Simulation summary

In1 Ta1 V2 (#123); r2SCAN meta-GGA; formation energy: -0.04 eV atom⁻¹
B1 Ga2 Mo1 (#13); r2SCAN meta-GGA; mean atomic volume: 14.6 Å³ per atom
C1 Pt3 Te1 (#10); r2SCAN+rVV10; mean atomic volume: 18.1 Å³ per atom
N3 Si2 Y1 (#62); r2SCAN meta-GGA; net magnetization: 0.00 μB per atom
Mn1 N3 V1 Zn1 (#20); r2SCAN meta-GGA; formation energy: -0.71 eV atom⁻¹
B3O3N (Pmc21); HSE06 hybrid DFT; calculated E_gap: 9.03 eV
Ti2VAl (Cmcm), (111) surface; r2SCAN meta-GGA; surface formation energy: 2.29 J m-2
Rb2NiAs2 (Cmcm); r2SCAN meta-GGA; volumetric mass density: 4.33 g cm⁻³; energy relative to the most stable decomposition products: -27 meV per atom; cohesive energy (E_coh): 2.89 eV atom⁻¹
Mg2 O3 Sr1 (#63); r2SCAN meta-GGA; volumetric mass density: 4.03 g cm⁻³; energy relative to the most stable decomposition products: 294 meV per atom; cohesive energy (E_coh): 4.97 eV atom⁻¹
O10 Tc2 V3 (#136); r2SCAN+U; largest local moment: 1.49 μ_B; magnetisation μ0M: 0.00 T; energy by which FM order is favored over the best competing order: -8.6 meV per magnetic atom
O5 P1 Sb1 (#15); diffusion Monte Carlo on cohesion (with LDA's fixed nodes, against r2SCAN+rVV10); DMC correction to E_coh: -0.07 eV atom⁻¹
Nb3 Si2 (#127), no spin; r2SCAN meta-GGA; formation energy: -0.70 eV atom⁻¹
F1 Mo1 O4 Sc1 (#129); HSE06 hybrid DFT; calculated direct gap Eg^dir: 4.72 eV; volumetric mass density: 3.58 g cm⁻³; energy relative to the most stable decomposition products: 29 meV per atom
ReCo2Ir (Cmcm); r2SCAN meta-GGA; net magnetization: 0.00 μB per atom
Ba1 Fe2 Ge1 Se6 (#145); r2SCAN meta-GGA; net magnetization: 0.00 μB per atom
Ag1 F6 Li2 (#12); HSE06 hybrid DFT; calculated E_gap: 1.93 eV